Simulation summary

When the reaction SiI* → I* + Si* on Ru/Si-terminated CsCl-type RuSi(110) is calculated with r2SCAN+rVV10//rev-vdW-DF2 (remark: the same calculation in rev-vdW-DF2 missed its lab check), the ETS − EIS, with the adsorbed reactant as initial state is 0.41 eV.
We ran DD-PBE0 on HSE06 geometries on Cu on a lattice site (CuC) in cubic diamond (C) (charge -1, spin 1, about C2v symmetry, nucleus: C with 4 C at 1.53 to 1.55 Å, 3.97 Å from the atom with the most spin, mean of 4 alike) and found that its ¹³C Fermi contact term a is 12.3 MHz, its ¹³C anisotropic hyperfine parameter b (A∥ = a + 2b) is 1.75 MHz and its atomic spin population (Voronoi partitioning) is 0.026 electrons.